Calculated properties

initially bare Mo(100), after adsorbing 20.2 H per nm² (0.79 nm² cell) was studied in r2SCAN+rVV10 (remark: from a provisional projection; r2SCAN+rVV10's magnetism here may be an artefact), where its average back-bond ICOHP to Mo before surface modification (bonds that stay intact, surface Mo that receives 4 added H) equals -2.18 eV and its ICOHP_avg,after of retained Mo–Mo back bonds for surface Mo coordinated by 4 added H equals -1.63 eV.